PtS6TaW (Cm) | r²SCAN+D3(BJ) | mean distance d_avg of the 6 nearest atoms from the Pt site 2.440 Å
MoPtSe3Te (Pm) | r²SCAN+rVV10 | mean distance d_avg of the 6 nearest atoms from the Pt site 2.650 Å
Co2PtSi4Ti (Pm) | PBEsol | mean distance d_avg of the 6 nearest atoms from the Pt site 2.448 Å
SrCaPt2O6 (C2/m) | r2SCAN | mean distance d_avg of the 6 nearest atoms from the Pt site 2.043 Å
PtS8SnV2 (P2/m) | rVV10 | mean distance d_avg of the 6 nearest atoms from the Pt site 2.443 Å
HfPtS8TiZr (P2/m) | r²SCAN+rVV10 | mean distance d_avg of the 6 nearest atoms from the Pt site 2.421 Å
ClPPt2Sb2 (P21) | r2SCAN | mean distance d_avg of the 6 nearest atoms from the Pt site 2.645 Å